CaHfN2 (Fd-3m)
functional: HSE06
calculated E_g: 1.25 eV

Nb2MoO8 (Cmcm)
functional: HSE06
calculated E_g: 2.34 eV